Computed values

| crystal | space group | system | functional | remark | result | lab value |
|---|---|---|---|---|---|---|
| reaction Rh(CH2CHCHCH2)(Cp)* → Rh(CH2CHCCH2)(Cp)* + H* on Rh(111) precovered with 10.2 O per nm² | - | slab cell with a surface area of 1.57 nm² | RPBE//rev-vdW-DF2 | it binds differently on the clean surface | energy of the transition state less that on the clean surface, both relative to the gas 1.07 eV | - |
| HfZrO$_{4}$ | Pc, #7 | F incorporated on the O sublattice adjacent to Ta incorporated on the Hf sublattice, polar orthorhombic phase, Hf and Zr in alternate (001) planes, charge -1, spin 1/2, on the O site with 2 Hf and 2 Zr at a mean 2.19 Å, about C1 symmetry, nucleus: Zr with 6 O at 1.99 to 2.29 Å and 1 F at 2.33 Å, 3.88 Å from the atom with the most spin | PBEsol on HSE06 geometries | not checked against measurements; this charge is never the stable one | quadrupole coupling eQVzz/h of ⁹¹Zr 25.8 MHz | - |
| amorphous GaZnO_x (Ga/Zn = 1/2) | - | O atom (bonded to 1 Ga and 2 Zn at 1.82 to 1.99 Å), pristine structure from quench run 6 | LAK on r2SCAN geometries | such values missed their lab check; a learned potential made the glass | quadrupole coupling C_Q of ¹⁷O 3.90 MHz | - |
| adsorbate-free GaN(10-10) | - | ordered monolayer of the thiol C11H25NS (R-SH → RS* + H*, R = 11-aminoundecyl, H* on a surface anion) | r2SCAN+rVV10 on rev-vdW-DF2 geometries | this kind of calculation missed its lab check | packing density with the lowest energy per molecule (out of 2.43, 3.04 and 4.06) 4.06 molecules/nm² | - |
| α-cristobalite SiO2(101) with 4.9 F per nm², then modified (added HF: 0.6 per nm²) | - | recoil ejection of OH from the surface, kick along the outward normal to the group OH as a whole, which has 1 O-Si bond to the surface and whose O lies 0.61 Å below the highest atom, 1.63 nm² cell at 0 K | PBEsol on r2SCAN geometries | not checked against measurements | frozen-atom removal energy (to take neutral OH far away with every atom frozen) 6.27 eV | - |
| aqueous hydrolysis of the germanium model compound Ge(GeH$_{3}$)(OH)$_{2}$-GeH$_{3}$ at the Ge-Ge bond | - | direct reaction in pure water with 6 more waters included explicitly, no intermediate adduct | r2SCAN-D4/SMD//B3LYP-D4 | this method missed its lab check | Gibbs energy of the reactant complex relative to the separated reactants (25 °C) 2.4 kJ/mol; Gibbs energy of the first transition state relative to the separated reactants (Ge-O forms, Ge-Ge breaks and H transfer, 25 °C) 116.3 kJ/mol; Gibbs energy of the intermediate relative to the separated reactants (with the bond broken and a new group on the center, 25 °C) 109.0 kJ/mol; Gibbs energy of the product complex relative to the separated reactants (25 °C) 1.1 kJ/mol | - |
| polar orthorhombic HfO$_{2}$ | Pca2$_{1}$, #29 | Y incorporated on the Hf sublattice adjacent to Zr incorporated on the Hf sublattice, charge +1, spin 1, about C1 symmetry, nucleus: Y with 7 O at 2.14 to 2.42 Å, part of the defect, 4.63 Å from the atom with the most spin | DFT-HSE06 | the electron may be partly the host's own | net spin on the atom (in its Voronoi cell) 0.003 electrons; net p spin on the atom (in its PAW sphere) 0.007 electrons; net f spin on the atom (in its PAW sphere) 0.002 electrons | - |
| gaseous W(CO)4(NMe3) | - | name: tetracarbonyl(trimethylamine)tungsten | ωB97X-D3(BJ) | - | largest C-W-N angle 158 degrees | - |
| indium on the hafnium site near the interface of a-HfO$_{2}$ on a-InGaZn$_{4}$O$_{7}$ | - | 2.6 Å deep in the a-HfO$_{2}$ layer measured from interface 1, bonded to 7 O | DFT-HSE06 | one site in one model | net spin moment (charge state -1) 0.00 μB; length of the In atom's shortest bond, to O (charge state -1) 1.993 Å; intrinsic atomic orbital (IAO) charge of the In atom (charge state -1) 1.18 e | - |
| Si0.5Ge0.5(100), with OH on each dimer's Si and H on its Ge, on alternate sides of the row | - | etch step (*Ge)2(*GeH)Si(OH) + HF(g) → (*Ge)2SiF(OH) + *GeH2 (HF breaking the Si-Ge dimer bond), at the Si that starts bonded to O at 1.66, Ge at 2.39, Ge at 2.39 and Ge at 2.46 Å, whose 2.46 Å bond breaks, 1.22 nm² cell | RPBE//r2SCAN+rVV10 | not checked against measurements; one random arrangement of the alloy | adsorption energy before reaction (negative if bound) -0.36 eV; reaction energy (from the separated reactants to the product) -0.83 eV | - |
| nitrogen on the oxygen site near the interface of a-Al$_{2}$O$_{3}$ on a-InGaZnO$_{4}$ | - | 2.6 Å deep in the a-Al$_{2}$O$_{3}$ layer measured from interface 2, bonded to 2 Al | HISS | one site in one model; includes a wider rearrangement of the stack; not converged with the cell's size; an unsure charge correction; its depth differs with its charge; the same calculation in HSE06 missed its lab check | transition level above valence band of amorphous InGaZnO4 (+5/+4) 1.43 eV; transition level above valence band of amorphous InGaZnO4 (+4/+1) 2.10 eV | - |
| gas-phase reaction e + Co(CF$_{3}$)(CO)$_{4}$ → CF$_{3}$⁺ + Co(CO)$_{4}$ + 2e | - | - | B2GP-PLYP-D3(BJ)//ωB97X-D3(BJ) | not checked against measurements; the double hybrid and the other functionals disagree; spin-contaminated | thermochemical threshold energy at 0 K 12.08 eV | - |
| amorphous InZnO_x (In/Zn = 1/3) | - | Zn atom (bonded to 5 O; to 4 O without the defect; 2.90 Å from the defect) at interstitial H (charge -1; as a hydroxyl; nearest metals In at 2.6 Å, Zn at 2.7 Å, In at 2.7 Å, Zn at 2.9 Å and Zn at 2.9 Å) | HSE06 on r2SCAN geometries | such values missed their lab check; a learned potential made the glass; it may ionize in a larger cell; metals trap two of the electrons, and in HSE06 such forms are almost never as stable as charge +1; includes a lasting rearrangement of the glass; the sign means little, as η is near 1 | quadrupole coupling C_Q of ⁶⁷Zn -27.7 MHz | - |
| amorphous GaZnO_x (Ga/Zn = 1/1) | - | O atom (bonded to 2 Ga and 2 Zn at 1.92 to 2.14 Å) (the higher in coupling of 2 such), pristine structure from quench run 4 | LAK on r2SCAN geometries | such values missed their lab check; a learned potential made the glass | quadrupole coupling C_Q of ¹⁷O 3.03 MHz | - |
| clean Cu(100) surface | - | band of the antisymmetric N-C stretch of CH3 bonded to N (mixed with the rock of CH3 bonded to N; one mode per cell) at the reacting site after the step SiMe3(NMe2) → SiMe3* + NMe2*, 1.0 nm² per periodic cell | DFT-PBEsol | the product may have lower forms | mean length of the stretching bonds 1.458 Å | - |
| wurtzite AlN | P63mc | Sc on Al's site next to Si on Al's site, charge +1, atom: N with 1 Si at 1.75 Å, 2 Al at 1.91 to 1.93 Å and 1 Sc at 2.09 Å, 1.7 Å from the defect | DFT-r2SCAN | - | Bader charge of N (ground state) -2.27 e; change in the Bader charge of N (from the perfect crystal) 0.13 e | - |
| missing O atom near the interface of amorphous ZrO$_{2}$ with amorphous Al$_{2}$O$_{3}$ | - | 1.9 Å deep in the a-Al$_{2}$O$_{3}$ layer measured from interface 1, bonded to 3 Al | HISS | one site in one model; shallow levels aren't counted; includes a wider rearrangement of the stack; a lower structure may be missing | stable charge with the Fermi level at the VBM of amorphous ZrO2 2 e; stable charge with the Fermi level at the CBM of amorphous ZrO2 0.00 e | - |
| reaction [Cu(H$_{2}$O)$_{4}$]⁺ + C$_{7}$H$_{3}$NO$_{4}$²⁻ ⇌ [Cu(C$_{7}$H$_{3}$NO$_{4}$)(H$_{2}$O)]⁻ + 3 H$_{2}$O in aqueous solution | - | ligand, in any protonation state: dipicolinate | ωB97M-V/C-PCM//B3LYP-D4 with no outer waters | the same calculation in ωB97M-V/SMD missed its lab check | log10 of the binding constant at 25 °C 17.3 | - |
| alpha-quartz GeO$_{2}$ | - | N incorporated on the O sublattice, M$_{tot}$ = 1 μ_B at q = +2, M$_{tot}$ = 2 μ_B at q = +1, metastable state at q = +1 | HISS | it has rearranged away from the named sites; the same atoms are lower as another defect; a lower electronic state was found; such barriers missed their lab check, and real ones can be far lower | Marcus capture barrier (electron capture at charge +2) 0.22 eV; classical capture barrier from the configuration-coordinate curves (hole capture at charge +1) 0.46 eV; Marcus capture barrier (hole capture at charge +1) 0.14 eV | - |
| Co | P6$_{3}$/mmc, #194 | (30-32) surface, unreconstructed stepped surface, (10-11) terraces with closely spaced top two planes, edge termination second lowest in PBEsol energy, with 6-fold coordinated Co as its least coordinated atom | DFT-PBEsol | not checked against measurements | surface energy 3.1 J/m² | Co (Fm-3m): mean surface energy = 1.95 J/m² (solid at melting point) |
| clean β-Si$_{3}$N$_{4}$(0001) slab | - | surface Si atom (bonded to 3 N, and to N of the adsorbate; 0.2 Å below the adsorbate-free surface's top heavy atom; one of 2 alike) beside reacted HfCp(NMe2)3 (split into C11H22HfN3 (on N and Si) and H (on N)), adsorbate coverage of 0.67 per nm² | r2SCAN+rVV10 | the surface is metastable, as it has a lower form; other products may be lower | shortest bond length Si-N 1.64 Å; longest bond length Si-N 1.79 Å; bond length Si-N (to the adsorbate) 1.86 Å | - |
| vapor-phase ligand metathesis of WOF$_{4}$ with GeH$_{4}$ giving WH(O)F$_{3}$ and GeH$_{3}$F | - | - | ωB97X-D3(BJ) | - | W-H distance (new bond in the first product) 1.71 Å; W-H Mayer bond order (new bond in the first product) 0.94; Hirshfeld charge on the W in the first product 0.90 e; Ge-F distance (new bond in the second product) 1.75 Å; Ge-F Mayer bond order (new bond in the second product) 0.92; Hirshfeld charge on the Ge in the second product 0.41 e | - |
| WC | P-6m2, #187 | Cd$_{\mathrm{i}}$ migration | RPBE on r2SCAN geometries | not checked against measurements | migration barrier (within the (001) plane) 1.43 eV; upper bound on the migration barrier (in all three dimensions) 4.04 eV; solution energy at the highest saddle (against bulk Cd) 15.77 eV; energy of the true interstitial above the lowest form, where it takes a host atom's site 0.56 eV; migration barrier as a true interstitial, never resting on a host atom's site 3.76 eV | - |
| Nb$_{4}$N$_{3}$ | I4/mmm, #139 | vacancy-mediated vanadium diffusion, Nb-site substitutional–vacancy pair, vacancy also on the Nb site | PBEsol on r2SCAN geometries | not checked against measurements | solute-vacancy binding energy (positive if they attract) -0.02 eV | - |